crystal  symmetry  system  method  remark  highest phonon wavenumber at q = 0 (without LO–TO splitting) [cm^-1]
CaYPTe  R3m  -  LDA  without LO-TO splitting  262
NbV$_3$ intermetallic  P4/nmm  -  r²SCAN  without LO-TO splitting  271
C10F8  P21/c  at 0.5 GPa  rVV10  without LO-TO splitting  1631
CsMnBiCl6  P312  -  GGA-PBEsol  without LO-TO splitting  251
Al$_7$As$_2$P$_5$  I$\bar{4}$m2  -  MACE-MPA-0+D3(BJ) (machine-learned potential)  without LO-TO splitting  457
yttrium chromium nickel germanide (Y$_2$CrNiGe$_4$)  Amm2  -  r²SCAN  not the ground state; without LO-TO splitting  298
CaTiPb2O6  P4mm  -  MACE-MPA-0 (machine-learned potential)  without LO-TO splitting  824
BaBi$_2$Ca$_4$P$_2$Sr  I4mm  -  GGA-PBEsol  without LO-TO splitting  335
gadolinium copper oxide (GdCuO$_2$)  P6$_3$/mmc  -  SevenNet-l3i5 (machine-learned potential)  without LO-TO splitting  717
PbCu3O2Se2  Fmm2  -  SevenNet-l3i5 (machine-learned potential)  without LO-TO splitting  613
AgCuCoSn intermetallic  Pmmm  [010]–[100] shear strain: +4.5%  optB88-vdW  without LO-TO splitting  223
Zr3Ir2RhIn3  P-62m  -  PET-MAD-S 1.6 (machine-learned potential)  without LO-TO splitting  227
TaMnCu$_6$ intermetallic  P4/mmm  -  GGA-PBEsol  without LO-TO splitting  275
Pd$_2$In intermetallic  C2/m  -  GGA-PBEsol  without LO-TO splitting  202
gold gallium selenide (AuGaSe$_2$)  P$\bar{4}$m2  -  SevenNet-0 (machine-learned potential)  without LO-TO splitting  204
Co$_4$Pt$_4$Ni intermetallic  I4/mmm  -  EAM (force field)  without LO-TO splitting  250
lead cadmium sulfide (Pb$_4$CdS$_5$)  I4/mmm  -  GGA-PBEsol  without LO-TO splitting  277
cobalt palladium boride (CoPdB$_2$)  Pmc2$_1$  -  GGA-PBEsol  without LO-TO splitting  790
ordered Si$_{0.5}$Ge$_{0.25}$Sn$_{0.25}$  Pmm2  ε$_{biax}$ = +4.5% in the (001) plane, all other strains zero  GGA-PBEsol  without LO-TO splitting  382
manganese iron silicide (Mn$_2$FeSi)  P4/mmm  -  GGA-PBEsol  without LO-TO splitting  382
ordered Mg$_{0.5}$Hg$_{0.5}$S  P3m1  -  PET-MAD-S 1.6 (machine-learned potential)  without LO-TO splitting  326
Mn$_2$CoNi$_9$ intermetallic  P4/mmm  -  MACE-MPA-0 (machine-learned potential)  without LO-TO splitting  263
CaGeBr6  Fm-3m  -  GGA-PBEsol  without LO-TO splitting  207
strontium chromium carbide (Sr$_4$Cr$_2$C)  I4$_1$/amd  -  SevenNet-l3i5 (machine-learned potential)  not the ground state; without LO-TO splitting  348